* loellingite FeAs2, Ge_{As} defect, Δμ at the growth limit of lowest defect ΔHf: r2SCAN with HSE06 band edges formation energy (charge -1, Fermi level at VBM) 1.32 eV